compound	symmetry	case	theory	result	measured
Zr$_{5}$Nb$_{3}$N$_{8}$	Im$\bar{3}$m, No. 229	-	PBEsol	ΔE$_{f}$ -1.65 eV/atom	-
LiMgNiZn$_{3}$	R3m, No. 160	-	HSE06	V/N 15.1 Å³/atom	-
RbHf3TiN5	R-3m	-	r2SCAN	mass per unit volume 9.57 g/cc; decomposition energy (negative if stable) 44 meV/atom; cohesive energy 6.51 eV/atom; N(E$_{F}$) 0.20 per eV per atom	-
monoclinic LaPO$_{4}$	-	-	HSE06	computed min. direct gap 7.61 eV; computed band-gap energy (incl. SOC) 7.49 eV	band gap = 8.7 eV
CaBiO$_{2}$Cl	I4mm, No. 107	-	r2SCAN+rVV10	percentage of the positive CTE contribution offset by negative-Grüneisen modes at 300 K (r2SCAN) 0.00 %; lowest linear thermal expansion coefficient in any direction at 300 K (r2SCAN) 13.9 ppm/K; largest principal thermal expansion coefficient at 300 K calculated with r2SCAN 29.9 ppm/K	-
LaRuGe	P4/nmm, No. 129	-	r2SCAN	bulk modulus B 74 GPa	-
Ga6SnO10F2	C2/m	-	rev-vdW-DF2	ΔE$_{f}$ -2.01 eV/atom	-
CoRh$_{2}$	P$\bar{6}$m2, No. 187	-	r2SCAN	maximum on-site magnetic moment 2.20 μ_B; μ_0M_s 0.00 T; spin polarization ratio at the Fermi energy (absolute value) 0.00 %; E(lowest non-FM order) − E(FM) -18.3 meV per magnetic atom	-
K$_{2}$CuV$_{2}$O$_{6}$(O$_{2}$)	Pc, No. 7	-	r2SCAN+U	maximum on-site magnetic moment 0.62 μ_B; μ_0M_s 0.00 T; E(lowest non-FM order) − E(FM) -4 meV per magnetic atom	-
CuMnS2	Pnma	-	r2SCAN	V/N 17.5 Å³/atom	-
Ti$_{2}$CoAl$_{3}$	P6$_{3}$/mmc, No. 194	(10$\bar{1}$0) face	r2SCAN	surface formation energy 1.79 J/m²	-
Ca$_{5}$As$_{3}$	P6$_{3}$/mcm, No. 193	(0001) face	r2SCAN+rVV10	WF 1.88 eV	-